DFT results

With r2SCAN, we obtain for monoclinic TaBi2AsO8 (#13) a calculated density of 7.387 g/cc, a mean nearest-neighbor separation of 1.873 Å, a unit-cell parameter a of 6.155 Å, a b lattice parameter of 10.41 Å, a unit-cell edge length c of 6.200 Å and a cell angle beta (conventional cell) of 114.9 °.
Calculations on W3Cu2Al4 (C2/m) with r2SCAN yield a calculated density of 10.18 g/cc, a mean nearest-neighbor separation of 2.510 Å, a unit-cell parameter a of 9.178 Å, a b lattice parameter of 4.297 Å, a unit-cell edge length c of 7.901 Å and a cell angle beta (conventional cell) of 124.5 °.
With HSE06, we obtain for monoclinic InCsSe3 (#9) a calculated density of 4.236 g/cc, a mean nearest-neighbor separation of 2.717 Å, a unit-cell parameter a of 8.948 Å, a b lattice parameter of 12.97 Å, a unit-cell edge length c of 7.401 Å and a cell angle beta (conventional cell) of 117.8 °.
Calculations on Ba2TlVO6 (R-3) with PBEsol yield a calculated density of 7.555 g/cc, a mean nearest-neighbor separation of 2.089 Å, a unit-cell parameter a of 5.805 Å, a unit-cell edge length c of 14.14 Å and a mean V-site bond distance (CN = 6) of 1.879 Å.
With PBEsol, we obtain for cubic In3ZnCo8Mn4 (#221) (biaxial ε_∥ = +0.5%, (110) plane) a calculated density of 9.231 g/cc, a mean nearest-neighbor separation of 2.470 Å, a minimum first-shell coordination distance d_min of Mn of 2.481 Å, a distance from Mn to its farthest first-shell neighbor of 2.923 Å and an out-of-plane strain normal to (110) of -0.368 %.
With r2SCAN, we obtain for SnTi3C2Se2 (P3m1) a calculated density of 5.900 g/cc, a mean nearest-neighbor separation of 2.317 Å, a unit-cell parameter a of 3.318 Å, a unit-cell edge length c of 13.12 Å and a mean Sn-site bond distance (CN = 3) of 2.507 Å.
With r2SCAN, we obtain for cubic AlIrNbLi (#215) a calculated density of 9.237 g/cc, a mean nearest-neighbor separation of 2.605 Å and a unit-cell parameter a of 6.122 Å.
With PBEsol, we obtain for CoAlSn (I4mm) a calculated density of 7.414 g/cc, a mean nearest-neighbor separation of 2.588 Å, a unit-cell parameter a of 3.294 Å and a mean Co-site bond distance (CN = 14) of 2.886 Å.
With r2SCAN, we obtain for trigonal Zn8NbHf3 (#156) a calculated density of 10.11 g/cc, a mean nearest-neighbor separation of 2.651 Å, a unit-cell parameter a of 5.136 Å, a unit-cell edge length c of 8.282 Å and a mean Hf-site bond distance (CN = 16) of 3.035 Å.
Calculations on tetragonal Co4Y2Si3P (#99) (↑↓↑↓ spin stacking of (001) planes) with PBEsol yield a calculated density of 6.288 g/cc and a mean nearest-neighbor separation of 2.379 Å.
Calculations on cubic copper(I) tetracyanoborate (CuBC4N4) (#215) (biaxial ε_∥ = -1%, (110) plane) with HSE06 yield a calculated density of 1.851 g/cc, a mean nearest-neighbor separation of 1.276 Å, a minimum first-shell coordination distance d_min of C of 1.151 Å, a distance from C to its farthest first-shell neighbor of 1.151 Å and an out-of-plane strain normal to (110) of 1.391 %. Experimentally, unstrained CuBC4N4 (P-43m) has a density of 1.849 g/cm³ (from X-ray cell).
Calculations on tetragonal V3Cr (#129) with PBEsol yield a calculated density of 6.837 g/cc, a mean nearest-neighbor separation of 2.518 Å, a unit-cell parameter a of 2.909 Å, a unit-cell edge length c of 11.76 Å and a mean Cr-site bond distance (CN = 13) of 2.643 Å.
With r2SCAN, we obtain for tetragonal Ag2F3 (#123) a calculated density of 5.156 g/cc, a mean nearest-neighbor separation of 2.209 Å, a unit-cell parameter a of 4.617 Å, a unit-cell edge length c of 4.120 Å and a minimum nearest-neighbour distance for Ag of 2.060 Å.
With PBEsol, we obtain for cubic In2Bi6N (#225) a calculated density of 10.47 g/cc, a mean nearest-neighbor separation of 2.715 Å, a unit-cell parameter a of 9.831 Å and an average first-shell bond length around the Bi site of 2.498 Å.
With PBEsol, we obtain for Mn2Pt3Ni2 (R3m) a calculated density of 14.42 g/cc, a mean nearest-neighbor separation of 2.548 Å, a unit-cell parameter a of 2.716 Å, a unit-cell edge length c of 43.93 Å and a mean Mn-site bond distance (CN = 12) of 2.637 Å.
Calculations on tetragonal Sn3Al5 (#123) with r2SCAN yield a calculated density of 4.997 g/cc, a mean nearest-neighbor separation of 2.945 Å, a unit-cell parameter a of 3.175 Å, a unit-cell edge length c of 16.19 Å and a mean Al-site bond distance (CN = 12) of 3.045 Å.